Ge₄NdNi₂Sr in No. 38, (111)-oriented surface, spin-restricted
functional: r²SCAN
surface energy: 1.08 J/m2

neodymium zirconate (Nd₂Zr₂O₇) in No. 227, (331)-oriented surface
functional: r²SCAN
surface energy: 1.29 J/m2

Ni₅Si₃Th in No. 63, (100)-oriented surface, spin-restricted
functional: r²SCAN
surface energy: 2.14 J/m2

Br₆CdPb₂ in No. 147, (01-12)-oriented surface
functional: r²SCAN+rVV10
remark: perhaps lowered by a distortion
surface energy: 0.21 J/m2

Hf₆Pb₂Ru in No. 189, (21-30)-oriented surface
functional: r²SCAN
surface energy: 1.53 J/m2

La2Y3Pt4 in P21/c, (001) surface
functional: r²SCAN
surface energy: 1.03 J/m2

Lu₃Pt₅ in No. 189, (10-10)-oriented surface
functional: r²SCAN
surface energy: 1.66 J/m2

Hf3Cu4Si2 in P-62m, (21-31) surface
functional: PBEsol
surface energy: 2.32 J/m2

HfBi in Cmcm, (041) surface
functional: r²SCAN
surface energy: 0.76 J/m2

Zr2IrAl3 in R-3m, (21-31) surface
functional: r²SCAN
surface energy: 2.07 J/m2

Ti6PtSb in Pm-3, (110) surface
functional: r²SCAN
surface energy: 2.02 J/m2

half-Heusler AuErPb, (331)-oriented surface
functional: r²SCAN
surface energy: 1.22 J/m2